First-principles data

Q: What does rev-vdW-DF2 give for adsorbed Co(CH3N(CH2)CH2CH2N(CH3)CH3) fragment on the mixed Co–Si-terminated (110) facet of CoSi2?
A: The minimum adsorbate–surface Co–Si distance is 2.35 Å, the shortest Co-Co bond length at the adsorbate/surface interface is 2.66 Å, the minimum adsorbate–surface C–Si distance is 1.95 Å, the minimum adsorbate–surface N–Co distance is 2.15 Å, the longest C–N bond in the adsorbed species is 1.50 Å and the carbon–carbon bond length in the adsorbate is 1.53 Å.

Task: estimate the rev-vdW-DF2 result for Co(CO)4 on Co/Si-terminated CoSi(100) with 6.8 preadsorbed Cl atoms/nm² (surface cell area 1.17 nm²) (remark: the surface itself rearranges; the layer rearranges into a higher form than its reference, and a lower one may exist; a pose with a barely broken bond is lower; an adsorbed state may be short-lived; it may split as it lands).
Answer: minimum adsorbate–surface Co–Si distance 2.37 Å, shortest Co-Co bond length at the adsorbate/surface interface 2.60 Å, minimum adsorbate–surface C–Co distance 1.82 Å, minimum adsorbate–surface O–Si distance 1.79 Å, longest Co–C bond in the adsorbed species 2.07 Å and longest C–O bond in the adsorbed species 1.26 Å